First-principles data

[DFT (r2SCAN)] InGaZnO4 (amorphous), Zn atom (bonded to 4 O; 3.12 Å from the defect) at interstitial H (charge -1; as a hydroxyl; nearest metals Zn at 2.5 Å, Ga at 2.7 Å, Zn at 2.7 Å, In at 2.8 Å and Zn at 2.8 Å) (remark: such values missed their lab check; a learned potential made the glass; metals trap two of the electrons, and in HSE06 such forms are almost never as stable as charge +1; includes a lasting rearrangement of the glass): ⁶⁷Zn quadrupole coupling constant (C_Q) = 28.7 MHz, EFG asymmetry parameter η = 0.04